Computed values

Q: What does PBEsol (partly with r²SCAN force constants) + T-matrix and Boltzmann transport give for a Pb-on-Si substitution in 3C-SiC (charge state q = 0) (remark: the same calculation in r2SCAN missed its lab check; from a small supercell, whose images affect the defect strongly)?
A: The lattice thermal conductivity at 300 K (1e17 defects/cm³) is 477 W/(m K), the lattice thermal conductivity at 300 K (1e18 defects/cm³) is 448 W/(m K), the lattice thermal conductivity at 300 K (1e19 defects/cm³) is 348 W/(m K) and the lattice thermal conductivity at 300 K (1e20 defects/cm³) is 163 W/(m K).